{"formula": "amorphous SiO2 with 4.1 OH per nm²", "case": "HfCl4 adsorbed on a full inhibitor layer of butyltrihydroxysilane (bound by Si(nBu)(OH)3 + H* → SiC4H11O2* + H2O; 2.8 per nm²), less one molecule per cell,, 1.45 nm² cell", "xc": "transition-state theory on HSE06-D3(BJ)//r2SCAN+rVV10", "remark": "not checked against measurements; one patch of a glass that a learned potential made; the slab has a lower form; with estimated vibrations", "Arrhenius parameter E_a of molecular desorption at 250 °C [eV]": 1.79, "log10 of the first-order rate constant for molecular desorption in s⁻¹ at 150 °C": -2.8, "log10 of the first-order rate constant for molecular desorption in s⁻¹ at 250 °C": 1.2, "log10 of the first-order rate constant for molecular desorption in s⁻¹ at 350 °C": 4.0}
{"formula": "low-density amorphous InGaZnO4 (4.75 g/cm³)", "case": "O atom (bonded to 2 In and 1 Ga; 3.87 Å from the defect) at an O vacancy holding two H (charge +2; as one H on metal and a hydroxyl; the missing O was bonded to 1 Ga and 2 Zn; nearest metals Ga at 1.8 Å, Zn at 2.5 Å, Zn at 2.8 Å, In at 3.1 Å and Ga at 3.7 Å)", "xc": "r2SCAN meta-GGA", "remark": "not checked against measurements; a learned potential made the glass; without the cell's charged background, about 0.2 eV higher per unit of positive charge; with the core hole its sign may differ", "O 1s binding energy shift in the initial-state approximation, relative to the O mean in the pristine film [eV]": 0.37, "change in the atom's initial-state O 1s binding energy on introducing the defect [eV]": 0.11}
{"formula": "monoclinic hafnium dioxide", "sg": "P21/c, #14", "case": "P_{Hf}, total magnetic moment 1 μB for q = 0 and 0 μB for q = -1", "xc": "DD-r2SCAN", "remark": "one charge is never the lowest (negative U)", "offset ΔQ of the potential energy curve minima for charge states 0 and -1 [amu^½ Å]": 2.20, "largest atomic displacement between the 0 and -1 charge states [Å]": 0.14}
{"formula": "In + In system (two neutral atoms in free space)", "case": "lowest electronic state found, relative to the separated-atom limit", "xc": "scalar-relativistic ωB97M-V", "remark": "not checked against measurements", "interatomic potential energy U(r) at r = 0.8 Å [eV]": 673.9, "interatomic potential energy U(r) at r = 0.9 Å [eV]": 425.5, "interatomic potential energy U(r) at r = 1 Å [eV]": 277.1, "interatomic potential energy U(r) at r = 1.1 Å [eV]": 182.6, "interatomic potential energy U(r) at r = 1.2 Å [eV]": 118.0, "interatomic potential energy U(r) at r = 1.3 Å [eV]": 76.08}
{"formula": "Mo(CO)(NO) adsorbed on the Mo(321) surface", "xc": "rev-vdW-DF2", "remark": "some starts fell apart, so it may be short-lived", "adsorbate Mo–N bond length [Å]": 2.02, "adsorbate N–O bond length [Å]": 1.42}
{"formula": "decomposition of surface-bound RuO4 to surface-bound RuO3 and oxygen adatom on Ru(10-11)", "xc": "rev-vdW-DF2", "remark": "this method puts whole depositions too far uphill", "surface reaction energy ΔE, each adsorbate in its own cell [eV]": -0.55}
{"formula": "dissociation of adsorbed AlHF2 into adsorbed AlF2 and H on the Al/Ir-terminated IrAl(110) surface", "xc": "RPBE//rev-vdW-DF2", "remark": "this method puts whole depositions too far uphill; a bond is so stretched that an adsorbate may be little more than its pieces", "surface reaction energy ΔE, each adsorbate in its own cell [eV]": 0.03}
{"formula": "copper", "sg": "Fm-3m, #225", "case": "cleavage fracture along a (111) sheet of B_i defects, Γ_B = 4.52 nm⁻² (1 per 4 primitive 2D cells), cell charge q = 0, cleaved between atomic planes spaced by 2.06 Å", "xc": "r2SCAN meta-GGA", "remark": "not checked against measurements", "rigid ΔW_sep per B atom (doped minus pure crystal) [eV]": 0.60, "maximum traction under rigid separation [GPa]": 24.2, "relative change in cohesive strength (peak traction) vs. the pure crystal [%]": 8.7}
{"formula": "diamond-cubic germanium", "sg": "Fd-3m, #227", "case": "Ag_{Ge}, total magnetic moment 0 μB for q = +1 and 1 μB for q = 0", "xc": "r2SCAN meta-GGA", "remark": "the spin is unsure; the carrier changes its orbital on the way; depends on the cell's size; from an extrapolated curve; such barriers missed their lab check, and real ones can be far lower", "classical electron capture barrier at charge +1 from the configuration coordinate diagram [eV]": 1.54, "E_b,p (classical, CC diagram, q = 0 before capture) [eV]": 0.00}
{"formula": "diamond cubic elemental silicon", "sg": "Fd-3m, #227", "case": "Ca_{Si}", "xc": "HSE06 hybrid DFT", "remark": "a charge may not be stable; not converged with the cell's size", "E(+/0) - E_VBM [eV]": 0.45, "E_CBM - E(+/0) [eV]": 0.69, "E(0/−) - E_VBM [eV]": 0.60, "E_CBM - E(0/−) [eV]": 0.54, "E(−/2−) - E_VBM [eV]": 0.92, "E_CBM - E(−/2−) [eV]": 0.23}